LiMgInO3 in Imm2, no. 44 was studied in RPA@r2SCAN, where its enthalpy of formation equals -2.33 eV atom⁻¹.

Within LAK, Fe3MoAl2 in P3m1, no. 156 (remark: doubtful: it includes the strain energy of another functional's geometry) is found to have an enthalpy of formation of -0.02 eV atom⁻¹.

HfTaNbIr in F-43m, no. 216 was studied in r²SCAN, where its enthalpy of formation equals -0.48 eV atom⁻¹.

Within r²SCAN, ordered MoS0.5Se1.5 in P-3m1, no. 164 (remark: doubtful: it includes the strain energy of another functional's geometry) is found to have an enthalpy of formation of -0.54 eV atom⁻¹.

TaSb2N3 in P4/mmm, no. 123 was studied in MACE-MPA-0 (machine-learned potential), where its enthalpy of formation equals 0.58 eV atom⁻¹.

In2Ga2S3Se in R3m was studied in HSE06+D3(BJ), where its enthalpy of formation equals -0.71 eV atom⁻¹.

NbPdGa in I4mm, no. 107 was studied in PBEsol, where its enthalpy of formation equals -0.49 eV atom⁻¹.

Within PET-OMat-S (machine-learned potential), YScC in P2/m, no. 10 is found to have an enthalpy of formation of -0.40 eV atom⁻¹.